Task: estimate the GGA-PBEsol result for Ni substituting for Zn in RhZnSn (F-43m) (1 in 8).
Answer: D(E) averaged from about 0.4 eV below to about 0.4 eV above EF 0.528 states/eV per atom